First-principles data

[DD-RSH-CAM] 2H-MoTe2 [No. 194], Mg at the Mo position (MgMo) (remark: this charge state isn't settled): nearest-neighbour distance dNN of Mg (neighbour: Te), charge 0 = 2.79 Å, off-centre displacement of the Mg atom at charge 0 = 0.30 Å, nearest-neighbour distance dNN of Mg (neighbour: Te), charge -1 = 2.81 Å, off-centre displacement of the Mg atom at charge -1 = 0.09 Å, nearest-neighbour distance dNN of Mg (neighbour: Te), charge -2 = 2.81 Å, off-centre displacement of the Mg atom at charge -2 = 0.07 Å